DFT results

Within LAK, the (010) facet of monoclinic hafnium oxide (space group #14) (slab thickness = 10.3 Å) (remark: doubtful: it includes the strain energy of another functional's geometry) is found to have a surface energy per unit area of 2.95 J/m².

Within DFT-PBE, a neutral Co-on-Be antisite in BeCo (space group Pm-3m) (32-atom cell) (remark: doubtful: the average over energy may be far from the value at the Fermi level itself, and can even change the other way) is found to have a N(E) within ~0.4 eV of EF of 0.942 states/eV per atom and a degree of spin polarisation around EF of -37.91 %.

Within DFT (LDA), the (11-20) facet of hexagonal ordered MgCl1.5Br0.5 (space group #187) (slab thickness = 4.3 Å) (remark: doubtful: it includes the strain energy of another functional's geometry) is found to have a surface energy per unit area of 0.21 J/m².

Within DFT-PBE, rock-salt ScBi (space group Fm-3m) is found to have a N(E) within ~0.2 eV of EF of 0.195 states/eV per atom and a mean Fermi speed of 6.473 10⁵ m/s.

Within HSE03, the (010) facet of orthorhombic tin monosulfide (space group #62) (slab thickness = 8.0 Å) is found to have a calculated bandgap of 1.49 eV. Experimentally, bulk SnS (orthorhombic, Pnma) has a band gap of 1.08 eV (single crystal, 300 K, indirect, optical absorption).

monoclinic ordered Cd0.25Zn0.75Se (space group #8) was studied in DFT-PBE, where its average volume per atom equals 25.1 A^3/atom.

Within DFT (LDA), trigonal SnIn2BiCu2Au3 (space group #156) is found to have a formation enthalpy of 0.08 eV atom⁻¹.

Within rev-vdW-DF2, a two-dimensional crystal of epsilon-molybdenum trioxide (number of layers: 2) is found to have an electron affinity (EA) of 6.99 eV. In the lab, MoO3 (Pnma) shows an electron affinity of 6.4 eV.